compound & symmetry & theory & result \\
\hline
Ba3Pd7Au2 & No. 166 & r²SCAN & ε2 at 3 eV excluding the intraband (Drude) term 13; ε2 at 5 eV excluding the intraband (Drude) term 6.6 \\
ordered YMg0.5Zn1.5 & No. 164 & r²SCAN & ε2 at 3 eV excluding the intraband (Drude) term 15; ε2 at 5 eV excluding the intraband (Drude) term 4.6 \\
ZrPoS & No. 156 & r2SCAN+rVV10 & ε2 at 3 eV excluding the intraband (Drude) term 7.4; ε2 at 5 eV excluding the intraband (Drude) term 8.9 \\
Sc3Ni2Ru & No. 123 & r²SCAN & ε2 at 0.5 eV excluding the intraband (Drude) term 68; ε2 at 0.75 eV excluding the intraband (Drude) term 48; ε2 at 1 eV excluding the intraband (Drude) term 33; ε2 at 1.25 eV excluding the intraband (Drude) term 16; ε2 at 1.5 eV excluding the intraband (Drude) term 14; ε2 at 2 eV excluding the intraband (Drude) term 9.8 \\
Mo2IrPd & No. 25 & r²SCAN & ε2 at 0.5 eV excluding the intraband (Drude) term 73; ε2 at 0.75 eV excluding the intraband (Drude) term 69; ε2 at 1 eV excluding the intraband (Drude) term 52; ε2 at 1.25 eV excluding the intraband (Drude) term 34; ε2 at 1.5 eV excluding the intraband (Drude) term 31; ε2 at 2 eV excluding the intraband (Drude) term 32 \\
SrIrGa6 & P4/mmm & r²SCAN & ε2 at 3 eV excluding the intraband (Drude) term 13; ε2 at 5 eV excluding the intraband (Drude) term 7.1 \\
MgHfPdCu & F-43m & r²SCAN & ε2 at 3 eV excluding the intraband (Drude) term 10; ε2 at 5 eV excluding the intraband (Drude) term 7.6 \\
Sc4Ir5Zn & P4/mmm & r²SCAN & ε2 at 3 eV excluding the intraband (Drude) term 8.6; ε2 at 5 eV excluding the intraband (Drude) term 18 \\
inverse perovskite Dy3InN & - & r²SCAN & ε2 at 0.5 eV excluding the intraband (Drude) term 0.01; ε2 at 0.75 eV excluding the intraband (Drude) term 0.00; ε2 at 1 eV excluding the intraband (Drude) term 0.05; ε2 at 1.25 eV excluding the intraband (Drude) term 7.2; ε2 at 1.5 eV excluding the intraband (Drude) term 14; ε2 at 2 eV excluding the intraband (Drude) term 29 \\
Sr2NiNbO6 & No. 87 & r2SCAN+U & ε2 at 3 eV excluding the intraband (Drude) term 1.5; ε2 at 5 eV excluding the intraband (Drude) term 5.7 \\
LaPtCuGa2 & No. 129 & r²SCAN & ε2 at 3 eV excluding the intraband (Drude) term 8.3; ε2 at 5 eV excluding the intraband (Drude) term 9.2 \\
VNi6Al & P4/mmm & r²SCAN & ε2 at 3 eV excluding the intraband (Drude) term 15; ε2 at 5 eV excluding the intraband (Drude) term 5.8 \\
Y4AgIn & No. 123 & r²SCAN & ε2 at 0.5 eV excluding the intraband (Drude) term 48; ε2 at 0.75 eV excluding the intraband (Drude) term 35; ε2 at 1 eV excluding the intraband (Drude) term 32; ε2 at 1.25 eV excluding the intraband (Drude) term 22; ε2 at 1.5 eV excluding the intraband (Drude) term 18; ε2 at 2 eV excluding the intraband (Drude) term 13 \\
Ca3YSb2 & Immm & r2SCAN+rVV10 & ε2 at 0.5 eV excluding the intraband (Drude) term 7.1; ε2 at 0.75 eV excluding the intraband (Drude) term 6.7; ε2 at 1 eV excluding the intraband (Drude) term 7.5; ε2 at 1.25 eV excluding the intraband (Drude) term 4.3; ε2 at 1.5 eV excluding the intraband (Drude) term 3.1; ε2 at 2 eV excluding the intraband (Drude) term 6.0 \\
Mg4ZrPt15 & No. 123 & r²SCAN & ε2 at 3 eV excluding the intraband (Drude) term 16; ε2 at 5 eV excluding the intraband (Drude) term 6.6 \\
Zr4NbAl3 & P4/mmm & r²SCAN & ε2 at 3 eV excluding the intraband (Drude) term 18; ε2 at 5 eV excluding the intraband (Drude) term 8.1 \\
Sr2IrIn8 & No. 123 & r²SCAN & ε2 at 0.5 eV excluding the intraband (Drude) term 84; ε2 at 0.75 eV excluding the intraband (Drude) term 71; ε2 at 1 eV excluding the intraband (Drude) term 57; ε2 at 1.25 eV excluding the intraband (Drude) term 42; ε2 at 1.5 eV excluding the intraband (Drude) term 36; ε2 at 2 eV excluding the intraband (Drude) term 22 \\
Ti3Rh2Sn3 & No. 189 & r²SCAN & ε2 at 0.5 eV excluding the intraband (Drude) term 46; ε2 at 0.75 eV excluding the intraband (Drude) term 50; ε2 at 1 eV excluding the intraband (Drude) term 40; ε2 at 1.25 eV excluding the intraband (Drude) term 42; ε2 at 1.5 eV excluding the intraband (Drude) term 34; ε2 at 2 eV excluding the intraband (Drude) term 22 \\
Ag2Pt2O7 & Fd-3m & r²SCAN & ε2 at 3 eV excluding the intraband (Drude) term 3.8; ε2 at 5 eV excluding the intraband (Drude) term 6.8 \\
NiPd4 & R-3m & r²SCAN & ε2 at 0.5 eV excluding the intraband (Drude) term 83; ε2 at 0.75 eV excluding the intraband (Drude) term 67; ε2 at 1 eV excluding the intraband (Drude) term 50; ε2 at 1.25 eV excluding the intraband (Drude) term 36; ε2 at 1.5 eV excluding the intraband (Drude) term 28; ε2 at 2 eV excluding the intraband (Drude) term 19 \\
LaCo2C2 & No. 139 & r²SCAN & ε2 at 3 eV excluding the intraband (Drude) term 11; ε2 at 5 eV excluding the intraband (Drude) term 9.8 \\
ScZrF6 & No. 225 & r²SCAN & ε2 at 3 eV excluding the intraband (Drude) term 0.00; ε2 at 5 eV excluding the intraband (Drude) term 0.01 \\
Y4SiTe2S & P2/m & r2SCAN+rVV10 & ε2 at 0.5 eV excluding the intraband (Drude) term 16; ε2 at 0.75 eV excluding the intraband (Drude) term 7.3; ε2 at 1 eV excluding the intraband (Drude) term 3.8; ε2 at 1.25 eV excluding the intraband (Drude) term 4.0; ε2 at 1.5 eV excluding the intraband (Drude) term 9.4; ε2 at 2 eV excluding the intraband (Drude) term 8.6 \\
V5B2P & I4/mcm & r²SCAN & ε2 at 0.5 eV excluding the intraband (Drude) term 76; ε2 at 0.75 eV excluding the intraband (Drude) term 58; ε2 at 1 eV excluding the intraband (Drude) term 45; ε2 at 1.25 eV excluding the intraband (Drude) term 33; ε2 at 1.5 eV excluding the intraband (Drude) term 30; ε2 at 2 eV excluding the intraband (Drude) term 24 \\
Sc3Pt4In & No. 166 & r²SCAN & ε2 at 0.5 eV excluding the intraband (Drude) term 124; ε2 at 0.75 eV excluding the intraband (Drude) term 56; ε2 at 1 eV excluding the intraband (Drude) term 28; ε2 at 1.25 eV excluding the intraband (Drude) term 14; ε2 at 1.5 eV excluding the intraband (Drude) term 9.0; ε2 at 2 eV excluding the intraband (Drude) term 7.4 \\
SrYPdSe3 & No. 63 & r²SCAN & ε2 at 0.5 eV excluding the intraband (Drude) term 9.3; ε2 at 0.75 eV excluding the intraband (Drude) term 12; ε2 at 1 eV excluding the intraband (Drude) term 5.6; ε2 at 1.25 eV excluding the intraband (Drude) term 1.4; ε2 at 1.5 eV excluding the intraband (Drude) term 1.5; ε2 at 2 eV excluding the intraband (Drude) term 1.6 \\
LaYCu2Bi4 & P4mm & r2SCAN+rVV10 & ε2 at 0.5 eV excluding the intraband (Drude) term 47; ε2 at 0.75 eV excluding the intraband (Drude) term 21; ε2 at 1 eV excluding the intraband (Drude) term 15; ε2 at 1.25 eV excluding the intraband (Drude) term 14; ε2 at 1.5 eV excluding the intraband (Drude) term 17; ε2 at 2 eV excluding the intraband (Drude) term 20 \\
Mg2PtAg & No. 47 & r²SCAN & ε2 at 0.5 eV excluding the intraband (Drude) term 62; ε2 at 0.75 eV excluding the intraband (Drude) term 39; ε2 at 1 eV excluding the intraband (Drude) term 26; ε2 at 1.25 eV excluding the intraband (Drude) term 17; ε2 at 1.5 eV excluding the intraband (Drude) term 13; ε2 at 2 eV excluding the intraband (Drude) term 8.5 \\
Mg2Zn2In3 & No. 65 & r²SCAN & ε2 at 3 eV excluding the intraband (Drude) term 8.0; ε2 at 5 eV excluding the intraband (Drude) term 1.4 \\
La2ZnAl & No. 225 & r²SCAN & ε2 at 3 eV excluding the intraband (Drude) term 9.9; ε2 at 5 eV excluding the intraband (Drude) term 5.0 \\
ZrMnSb2 & No. 164 & r²SCAN & ε2 at 3 eV excluding the intraband (Drude) term 12; ε2 at 5 eV excluding the intraband (Drude) term 9.7 \\
CoAgZn6 & P4/mmm & r²SCAN & ε2 at 0.5 eV excluding the intraband (Drude) term 35; ε2 at 0.75 eV excluding the intraband (Drude) term 42; ε2 at 1 eV excluding the intraband (Drude) term 45; ε2 at 1.25 eV excluding the intraband (Drude) term 34; ε2 at 1.5 eV excluding the intraband (Drude) term 30; ε2 at 2 eV excluding the intraband (Drude) term 26 \\